With r2SCAN on HSE06 geometries, we obtain for the Sc–Zr complex (ScAl–ZrAl) in AlN (charge 0, spin 1/2, about C1 symmetry, nucleus: Al with 4 N at 1.88 to 1.89 Å, 3.2 Å from the atom with the most spin) a ²⁷Al nuclear quadrupole coupling constant (NQCC) of 1.61 MHz and a spin-up minus spin-down electron count in the atom's Voronoi cell of 0.005 electrons.